[r2SCAN meta-GGA] Ti solute atom in the Σ9 (221)/[1-10] symmetric tilt GB of face-centred cubic Cu, preferred segregation site, areal solute density 1/0.77 nm⁻²: distance from the Ti solute to the nearest Cu atom = 2.41 angstrom, Bader partial charge of the Ti impurity atom = 1.42 e, Hirshfeld magnetic moment of the titanium solute = 0.00 μB, V_Vor(Ti solute) = 13.5 Å3